We ran r²SCAN on Ga₂ZnMg₃Y₃ (space group P6̄2m, #189) and found that its bulk modulus is 63 GPa.
We ran r²SCAN on Ir₅CrMg₂B₂ (space group P4/mbm, #127) and found that its bulk modulus is 232 GPa.
We ran r²SCAN on Mo₃VNb (space group Cmcm, #63) and found that its bulk modulus is 238 GPa.
We ran r²SCAN on Sc6InSi2 (space group Immm) and found that its bulk modulus is 79 GPa.